BeHgZn2S4 (#160) by PBEsol (remark: doubtful) → mean electronic relative permittivity 6.821, long-wavelength refractive index (mean over directions) 2.612
Zn4SnSb (#123) by revTPSS → calculated band gap 0.00 eV
KGaSbH (#160) by r²SCAN → mean electronic relative permittivity 7.650, long-wavelength refractive index (mean over directions) 2.766
Ti5WC3 (#156) by MACE-MPA-0 (machine-learned potential) → bulk modulus 170 GPa
Al2TeSe4 (I4/m) by PBEsol → volume 25.1 Å³/atom
ScRuNiGa (#216) by PBEsol → bulk modulus 170 GPa
RuCoNiAl3 (P4mm), +2% biaxial strain in the (110) plane, other dimensions held by MACE-MPA-0 (machine-learned potential) (remark: without LO-TO splitting) → top optical phonon 309 cm-1
Ta5Rh (#123), biaxially strained by +1% in the (001) plane by r²SCAN → calculated band gap 0.00 eV
CaCuSb (#194) by HSE06 (remark: without LO-TO splitting) → top optical phonon 226 cm-1
γ′-Ni3Al (#221), (001) biaxial strain, ε_∥ = +1.6%, ε_⊥ = 0 by r²SCAN (remark: without LO-TO splitting) → top optical phonon 326 cm-1
MoPt2Ag (#123) by r²SCAN → calculated band gap 0.00 eV
h-BN (#194) by HSE06 → calculated band gap 5.53 eV; vs measured: band gap 5.9 eV (h-BN, approximate)